## aqueous [GaCl3(H2O)], tetrahedral, singlet
B3LYP-D4/C-PCM with no outer waters results
bond distance R(Ga–Cl): 2.187 Å
Ga–OH2 bond length: 1.991 Å